Simulation summary

The band of the umbrella of CH3 bonded to C (2 modes per cell) at the reacting site after the step O-H* + Hf(MeCp)2Me(OMe) → O-Hf(MeCp)2Me* + MeOH on OH-terminated α-cristobalite SiO2(101) with 4.9 single Si-OH groups per nm² (cell area 1.6 nm²) was studied in r2SCAN+rVV10 (remark: such values missed their lab check in r2SCAN+rVV10; the product may have lower forms), where its intensity-weighted ⟨ν̃_harm⟩ equals 1400 cm^-1.
The band of the O-H stretch of OH bonded to two Al (the higher in wavenumber of 2 such; 3 modes per cell) at the reacting site before the step O-H* + SiPh(OMe)3 → O-SiPh(OMe)2* + MeOH on hydroxylated α-Al2O3(0001) (15.3 bridging OH/nm²) (cell area 1.4 nm²) was studied in DFT-PBEsol (remark: such values missed their lab check in r2SCAN+rVV10), where its intensity-weighted ⟨ν̃_harm⟩ equals 3757 cm^-1.
Within PBEsol at r2SCAN's lattice, a complex of Mg-site B and Mg-site Sc in MgO (charge +1, Cs symmetry, local vibrational mode: the 2nd highest of 3) (remark: its lab check passed, but had no case like this) is found to have a harmonic wavenumber ν̃ of 799 cm^-1.
The band of the antisymmetric N-C stretch of CH2 bonded to C and N (mixed with the rock of CH3 bonded to C; one mode per cell) at the reacting site before the step O-SiH2(NEt2)* + H2O → O-SiH2(OH)* + HNEt2 (earlier: SiH2(NEt2)2 binds at O-H and loses NEt2 as HNEt2) on amorphous InGaZnO4 with 6.9 OH per nm² (1.2 nm² cell) was studied in r2SCAN+rVV10 (remark: such values missed their lab check in r2SCAN+rVV10; one small patch, and a learned potential made the glass), where its band position (harmonic approximation) equals 1180 cm^-1.
A complex of a native O interstitial and a native O interstitial in ferroelectric orthorhombic HfO2 (charge +2, at a 3-fold site of O, C1 symmetry, local vibrational mode: the 3rd highest of 3, mainly a stretch of O-O) was studied in PBEsol at r2SCAN's lattice (remark: its lab check passed, but had no case like this), where its harmonic wavenumber ν̃ equals 824 cm^-1.
A complex of P-site S and an interstitial H atom in InP (charge 0, C3v symmetry, local vibrational mode: the 4th highest of 4 found about its light atoms, in a phonon gap) was studied in DFT-r2SCAN (remark: its lab check passed, but had no case like this; the structure may be metastable in r2SCAN), where its harmonic wavenumber ν̃ equals 197 cm^-1 and its harmonic wavenumber ω for the ³⁴S-labeled defect (³⁴S replacing its own ³²S) equals 193 cm^-1.
The band of the in-plane vibration of H bonded to three Mo (mixed with the up-and-down vibration of H bonded to three Mo; the lower in wavenumber of 2 such; one mode per cell) at the reacting site after the step Et* → CH2=CH2* + H* (earlier: Et is adsorbed alone) on clean Mo(110) (cell area 1.1 nm²) was studied in DFT-PBEsol (remark: such values missed their lab check in r2SCAN+rVV10; the product may have lower forms), where its band position (harmonic approximation) equals 839 cm^-1.
Within rev-vdW-DF2, the band of the bend of SiH bonded to two Ge and Si (2 modes per cell) at the reacting site after the step AsH3(g) → AsH2* + H* (at the two atoms of one dimer (bare Si and bare Si)) on clean Si0.25Ge0.75(001)-2×1 slab (cell area 2.5 nm²) (remark: the product may have lower forms) is found to have an intensity-weighted ⟨ν̃_harm⟩ of 583 cm^-1.
The band of the Pt-C stretch of CH3 bonded to Pt (mixed with the skeletal bend at C bonded to three C and Pt; skeletal bend at CH bonded to two C, Pt and Ru; one mode per cell) at the reacting site after the step Pt(MeCp)Me3 → C9H15Pt* + H* (Pt(MeCp)Me3 dissociates at a C-H bond of the ring's methyl) on clean Ru(0001) (cell area 1.0 nm²) was studied in r2SCAN+rVV10 (remark: such values missed their lab check in r2SCAN+rVV10; the product may have lower forms), where its band position (harmonic approximation) equals 585 cm^-1 and its harmonic vibrational frequency upon H-to-D isotopic substitution equals 549 cm^-1.
Within PBEsol at r2SCAN's lattice, a complex of As-site N and a vacancy on the As sublattice in GaAs (charge +3, Cs symmetry, local vibrational mode: the 2nd highest of 3) is found to have a harmonic frequency calculated in the 64-atom host supercell with one k-point of 443 cm^-1.
A complex of Zn-site Ag and O-site S in ZnO (charge 0, nearly C3v symmetry, local vibrational mode: the 3rd highest of 3, in a phonon gap) was studied in PBEsol at r2SCAN's lattice (remark: its lab check passed, but had no case like this), where its harmonic wavenumber ν̃ equals 337 cm^-1.
Within r2SCAN+rVV10, the band of the twist of SiH2 bonded to Cl and Ge (one mode per cell) at the reacting site after the step SiH3Cl(g) → SiH2Cl* + H* (at the two atoms of one dimer (bare Si and bare Ge)) on bare Si(001)-2×1 (cell area 2.4 nm²) (remark: the product may have lower forms) is found to have a band position (harmonic approximation) of 678 cm^-1 and a harmonic vibrational frequency upon H-to-D isotopic substitution of 488 cm^-1.
A complex of Al-site B and Al-site Ga in AlN (charge +1, C1 symmetry, local vibrational mode: the 2nd highest of 2) was studied in RPBE at r2SCAN's lattice, where its harmonic wavenumber ν̃ equals 959 cm^-1.
Within DFT-PBEsol, the band of the symmetric Ru-O stretch of O bonded to Ir and Ru (one mode per cell) at the reacting site after the step RuO4 → RuO3* + O* on clean Ir(111) (cell area 1.0 nm²) (remark: such values missed their lab check in r2SCAN+rVV10; the product may have lower forms) is found to have a band position (harmonic approximation) of 691 cm^-1.
Sb on Si's site next to interstitial O in zinc-blende SiGe (space group F-43m) (an ordered alloy, charge -1, Cs symmetry, local vibrational mode: the highest of 8, an asymmetric Si-O-Si stretch) was studied in DFT-r2SCAN, where its harmonic wavenumber ν̃ equals 638 cm^-1, its harmonic frequency calculated in the 64-atom host supercell with one k-point equals 643 cm^-1 and its ¹⁸O-labelled mode wavenumber in the harmonic approximation (label replacing the ¹⁶O of the defect) equals 608 cm^-1.
The band of the C-O stretch of O bonded to C and W (mixed with the antisymmetric deformation of CH3 bonded to C; the higher in wavenumber of 2 such; one mode per cell) at the reacting site after the step Ru(dmbd)(CO)3 → Ru(dmbd)(CO)2* + CO* (dmbd = 2,3-dimethylbutadiene) on clean W(110) (cell area 1.1 nm²) was studied in DFT-PBEsol (remark: such values missed their lab check in r2SCAN+rVV10; the product may have lower forms), where its band position (harmonic approximation) equals 1391 cm^-1.
Within DFT-PBEsol, the band of the bend of GeH bonded to three Ge (8 modes per cell) at the reacting site after the step Ge-H* + MoO2Cl2 → Ge-MoO2Cl* + HCl on H-terminated Ge(111) (one H per surface Ge atom) (cell area 1.2 nm²) (remark: the product may have lower forms) is found to have an intensity-weighted ⟨ν̃_harm⟩ of 540 cm^-1.
The band of the antisymmetric deformation of CH3 bonded to two Rh (the higher in wavenumber of 2 such; one mode per cell) at the reacting site before the step Me* + H* → CH4 (earlier: CH4 dissociates at a bond to H) on bare Rh(111) (1.0 nm² cell) was studied in r2SCAN+rVV10 (remark: such values missed their lab check in r2SCAN+rVV10), where its band position (harmonic approximation) equals 1445 cm^-1 and its harmonic vibrational frequency upon H-to-D isotopic substitution equals 1044 cm^-1.
Within r2SCAN+rVV10, a gain peak (mostly the antisymmetric deformation of CH3 bonded to N) in the infrared difference spectrum (after less before, reacting groups only, field normal to the surface, 20 cm-1 line width) of the step SiMe3(NMe2) → SiMe3* + NMe2* on Ga2O3(010) (β phase, clean surface) (cell area 1.4 nm²) (remark: such values missed their lab check in r2SCAN+rVV10; the product may have lower forms) is found to have a band position (harmonic approximation) of 1504 cm^-1.
C on O's site next to N on O's site in HfZrO4 (space group Pc) (polar orthorhombic phase, Hf and Zr in alternate (001) planes, charge +3, at a 4-fold site of O and a 3-fold site of O, C1 symmetry, local vibrational mode: the 3rd highest of 3) was studied in PBEsol at r2SCAN's lattice (remark: its lab check passed, but had no case like this; the structure may be metastable in r2SCAN; may lie within the host's longitudinal optical band), where its harmonic wavenumber ν̃ equals 797 cm^-1.
Si on Y's site next to a vacancy of O in cubic Y2O3 (space group Ia-3) (charge +2, C1 symmetry, local vibrational mode: the 2nd highest of 4) was studied in RPBE at r2SCAN's lattice (remark: its lab check passed, but had no case like this), where its harmonic wavenumber ν̃ equals 761 cm^-1.
A complex of Si-site Mg and a vacancy on the C sublattice in 4H-SiC (space group P63mc) (4H polytype, charge -2, Cs symmetry, local vibrational mode: the 3rd highest of 3, mostly of atoms other than the defect's Mg, in a phonon gap) was studied in HSE06 at r2SCAN's lattice (remark: its lab check passed, but had no case like this), where its harmonic wavenumber ν̃ equals 677 cm^-1.
C on As's site next to Te on As's site in zinc-blende AlAs (space group F-43m) (charge 0, Cs symmetry, local vibrational mode: the 8th highest of 13 found about its light atoms, mostly of atoms other than the defect's C, in a phonon gap) was studied in DFT-r2SCAN (remark: its lab check passed, but had no case like this; further local modes may be missing), where its harmonic wavenumber ν̃ equals 309 cm^-1.
A complex of S-site O and Mo-site Ti in molybdenite (MoS2) (space group P63/mmc) (2H polytype, at the measured lattice, charge -1, Cs symmetry, local vibrational mode: the 2nd highest of 3) was studied in DFT-PBEsol (remark: may lie within the host's longitudinal optical band), where its harmonic wavenumber ν̃ equals 489 cm^-1.
Within DFT-r2SCAN, C on O's site next to Ge on Zr's site in monoclinic ZrO2 (space group P21/c) (charge +2, at a 3-fold site of O, C1 symmetry, local vibrational mode: the 2nd highest of 2) (remark: its lab check passed, but had no case like this) is found to have a harmonic wavenumber ν̃ of 1344 cm^-1, a harmonic vibrational wavenumber after ¹²C → ¹³C isotopic substitution of the defect's C of 1312 cm^-1 and a harmonic vibrational frequency with ¹⁸O substituted for ¹⁶O at an O site 1.29 Å from the defect C atom of 1323 cm^-1.
The band of the antisymmetric C-H stretch of CH3 bonded to N (the 2nd highest in wavenumber of 3 such; 4 modes per cell) at the reacting site after the step N-H* + Hf(NMe2)4 → N-Hf(NMe2)3* + HNMe2 on a-Si3N4 surface (4.3 NH2 nm⁻², 4.3 NH nm⁻²) (cell area 1.2 nm²) was studied in rev-vdW-DF2 (remark: such values missed their lab check in r2SCAN+rVV10; one small patch, and a learned potential made the glass; the product may have lower forms), where its intensity-weighted ⟨ν̃_harm⟩ equals 2957 cm^-1.